1. NbN (P-6m2), vacancy-mediated Ag diffusion, substitutional on the N site, paired with V_N: r2SCAN (remark: this method missed its lab check; an upper bound) activation energy of diffusion at a fixed vacancy concentration 2.38 eV
2. HfN (Fm-3m), vacancy-mediated Ga diffusion, substitutional on the Hf site, paired with V_Hf: optB86b-vdW on r²SCAN geometries (remark: the same calculation in r2SCAN missed its lab check) activation energy of diffusion at a fixed vacancy concentration 3.28 eV
3. ScAl (Pm-3m), vacancy-mediated Cu diffusion, substitutional on the Sc site, paired with V_Sc: PBEsol on r²SCAN geometries (remark: the same calculation in r2SCAN missed its lab check; the whole cell distorts, so it may depend on the cell's size; may not be converged with the cell's size; an upper bound) activation energy of diffusion at a fixed vacancy concentration 1.60 eV
4. TiTaN2 (I4_1/amd), vacancy-mediated Be diffusion, ordered alloy, substitutional on the N site, paired with a N vacancy: r2SCAN (remark: this method missed its lab check) activation energy of diffusion at a fixed vacancy concentration 2.45 eV
5. TiSi2 (Cmcm), Cd migration by the vacancy mechanism, on Si's site, paired with a vacancy of Si, axes a < c < b: RPBE on r²SCAN geometries (remark: the same calculation in r2SCAN missed its lab check) activation energy of diffusion at a fixed vacancy concentration 0.69 eV
6. Ni2Si (Pnma), vacancy-mediated Re diffusion, replacing nickel, paired with a nickel vacancy, b the shortest and c the longest axis: RPBE on r²SCAN geometries (remark: the same calculation in r2SCAN missed its lab check) activation energy of diffusion at a fixed vacancy concentration 1.56 eV
7. TaSi2 (P6222), Ir migration by the vacancy mechanism, on Ta's site, paired with a vacancy of Ta: PBEsol on r²SCAN geometries (remark: the same calculation in r2SCAN missed its lab check; an upper bound; a lower path may be missing) activation energy of diffusion at a fixed vacancy concentration 5.48 eV
8. AuAl2 (Fm-3m), vacancy-mediated In diffusion, substitutional on the Al site, paired with V_Al: r2SCAN (remark: this method missed its lab check) activation energy of diffusion at a fixed vacancy concentration 0.91 eV